compound, symmetry, system, method, remark, axial ¹⁹⁵Pt hyperfine coupling b (A∥ = a + 2b) [MHz]
4H-carborundum, "P6₃mc, no. 186", "substitutional platinum on the silicon site, 4H polytype, charge +1, spin 1/2, on the hexagonal site of Si, about Cs symmetry, nucleus: Pt with 4 C at 2.01 to 2.07 Å, part of the defect and with the most spin", HSE06 hybrid DFT, "transition-metal guests' couplings missed their lab check; the orbital term is left out, and may be large", 347
wurtzite GaN, P63mc, "interstitial Pt, charge +3, spin 1/2, about C1 symmetry, nucleus: Pt with 6 N at 2.05 to 2.40 Å and 4 Ga at 2.40 to 2.71 Å, part of the defect and with the most spin", PBEsol on HSE06 geometries, "transition-metal guests' couplings missed their lab check; this charge is never the stable one; the orbital term is left out, and may be large", 169